First-principles data

MgBeSe2 in Cm / r2SCAN / maximum longitudinal piezoelectric modulus e 0.15 C/m² / piezoelectric coefficient d<sub>33</sub> maximized over crystal orientation 2.1 pC/N / largest piezoelectric shear constant d 5.7 pC/N / absolute value of the hydrostatic piezoelectric modulus d<sub>h</sub> 0.6 pC/N / maximum longitudinal piezoelectric voltage coefficient 29.1 mV m/N / highest electromechanical coupling constant K² (thickness mode) 0.3 %
monoclinic Ge(BF<sub>4</sub>)<sub>2</sub> in C2 / r2SCAN+rVV10 and r2SCAN / maximum longitudinal piezoelectric modulus e 0.68 C/m² / piezoelectric coefficient d<sub>33</sub> maximized over crystal orientation 25.8 pC/N / largest piezoelectric shear constant d 62.5 pC/N / absolute value of the hydrostatic piezoelectric modulus d<sub>h</sub> 9.8 pC/N / maximum longitudinal piezoelectric voltage coefficient 202 mV m/N / highest electromechanical coupling constant K² (thickness mode) 9.6 %
orthorhombic MnSiON in Pca2<sub>1</sub> / r2SCAN+U and HSE06 / maximum longitudinal piezoelectric modulus e 1.54 C/m² / piezoelectric coefficient d<sub>33</sub> maximized over crystal orientation 16.3 pC/N / largest piezoelectric shear constant d 19.6 pC/N / absolute value of the hydrostatic piezoelectric modulus d<sub>h</sub> 4.0 pC/N / maximum longitudinal piezoelectric voltage coefficient 125 mV m/N / highest electromechanical coupling constant K² (thickness mode) 14.7 %
orthorhombic Cu<sub>2</sub>Sc<sub>2</sub>O<sub>5</sub> in Pna2<sub>1</sub> / r2SCAN and HSE06 / maximum longitudinal piezoelectric modulus e 0.07 C/m² / piezoelectric coefficient d<sub>33</sub> maximized over crystal orientation 0.2 pC/N / largest piezoelectric shear constant d 0.4 pC/N / absolute value of the hydrostatic piezoelectric modulus d<sub>h</sub> 0.5 pC/N / maximum longitudinal piezoelectric voltage coefficient 1.7 mV m/N / highest electromechanical coupling constant K² (thickness mode) 0.0 %
rhombohedral CdZnTeSe in R3m / r2SCAN+rVV10 and r2SCAN / maximum longitudinal piezoelectric modulus e 0.06 C/m² / piezoelectric coefficient d<sub>33</sub> maximized over crystal orientation 2.2 pC/N / largest piezoelectric shear constant d 4.4 pC/N / absolute value of the hydrostatic piezoelectric modulus d<sub>h</sub> 0.7 pC/N / maximum longitudinal piezoelectric voltage coefficient 21.3 mV m/N / highest electromechanical coupling constant K² (thickness mode) 0.0 %
orthorhombic Li<sub>2</sub>MnSiO<sub>4</sub> in Pmn2<sub>1</sub> / r2SCAN+U and HSE06 / maximum longitudinal piezoelectric modulus e 0.95 C/m² / piezoelectric coefficient d<sub>33</sub> maximized over crystal orientation 9.3 pC/N / largest piezoelectric shear constant d 11.8 pC/N / absolute value of the hydrostatic piezoelectric modulus d<sub>h</sub> 1.2 pC/N / maximum longitudinal piezoelectric voltage coefficient 123 mV m/N / highest electromechanical coupling constant K² (thickness mode) 8.5 %
orthorhombic Mg<sub>2</sub>CdS<sub>3</sub> in Fdd2 / r2SCAN / maximum longitudinal piezoelectric modulus e 0.35 C/m² / piezoelectric coefficient d<sub>33</sub> maximized over crystal orientation 5.9 pC/N / largest piezoelectric shear constant d 10.4 pC/N / absolute value of the hydrostatic piezoelectric modulus d<sub>h</sub> 0.0 pC/N / maximum longitudinal piezoelectric voltage coefficient 90.3 mV m/N / highest electromechanical coupling constant K² (thickness mode) 1.9 %
tetragonal Cu<sub>2</sub>MgTiSe<sub>4</sub> in I-42m / r2SCAN / maximum longitudinal piezoelectric modulus e 0.07 C/m² / piezoelectric coefficient d<sub>33</sub> maximized over crystal orientation 1.3 pC/N / largest piezoelectric shear constant d 6.9 pC/N / absolute value of the hydrostatic piezoelectric modulus d<sub>h</sub> 0.0 pC/N / maximum longitudinal piezoelectric voltage coefficient 11.4 mV m/N / highest electromechanical coupling constant K² (thickness mode) 0.0 %
CaFeV(P2O7)2 in P1 / r2SCAN+U and HSE06 / maximum longitudinal piezoelectric modulus e 1.05 C/m² / piezoelectric coefficient d<sub>33</sub> maximized over crystal orientation 10.9 pC/N / largest piezoelectric shear constant d 14.4 pC/N / absolute value of the hydrostatic piezoelectric modulus d<sub>h</sub> 9.0 pC/N / maximum longitudinal piezoelectric voltage coefficient 117 mV m/N / highest electromechanical coupling constant K² (thickness mode) 10.8 %
KSr4(BO3)3 in Ama2 / r2SCAN / maximum longitudinal piezoelectric modulus e 0.15 C/m² / piezoelectric coefficient d<sub>33</sub> maximized over crystal orientation 1.2 pC/N / largest piezoelectric shear constant d 3.3 pC/N / absolute value of the hydrostatic piezoelectric modulus d<sub>h</sub> 0.4 pC/N / maximum longitudinal piezoelectric voltage coefficient 15.5 mV m/N / highest electromechanical coupling constant K² (thickness mode) 0.2 %
hexagonal SrBe<sub>3</sub>O<sub>4</sub> in P-62c / r2SCAN / maximum longitudinal piezoelectric modulus e 0.09 C/m² / piezoelectric coefficient d<sub>33</sub> maximized over crystal orientation 0.4 pC/N / largest piezoelectric shear constant d 0.8 pC/N / absolute value of the hydrostatic piezoelectric modulus d<sub>h</sub> 0.0 pC/N / maximum longitudinal piezoelectric voltage coefficient 5.8 mV m/N / highest electromechanical coupling constant K² (thickness mode) 0.0 %
monoclinic SrLaMnSbO<sub>6</sub> in Pc / r2SCAN+U and HSE06 / maximum longitudinal piezoelectric modulus e 0.28 C/m² / piezoelectric coefficient d<sub>33</sub> maximized over crystal orientation 1.8 pC/N / largest piezoelectric shear constant d 2.7 pC/N / absolute value of the hydrostatic piezoelectric modulus d<sub>h</sub> 0.9 pC/N / maximum longitudinal piezoelectric voltage coefficient 11.0 mV m/N / highest electromechanical coupling constant K² (thickness mode) 0.2 %